DFT results

Q: What does SOGGA give for tetragonal MgFe2MnN [P4/mmm] ((001)-plane biaxial strain: +2%)?
A: The density of states N(E) averaged over approximately EF ± 0.2 eV is 0.807 states/eV per atom, the spin polarization near EF is -39.62 %, the largest single-site spin moment (m_max) is 1.639 μ_B, the magnetocrystalline anisotropy K per atom (K > 0 for an easy axis) is -0.021 meV per atom, the magnetocrystalline anisotropy energy density (positive for an easy axis) is -0.309 MJ/m³ and the orbital contribution to the magnetic moment of the most magnetic element is 0.033 μ_B.

Q: What does GGA-PBEsol give for Mn2Au5 [C2/m] (spins ferromagnetic)?
A: The magnetic moment per atom is 1.19 μB/atom.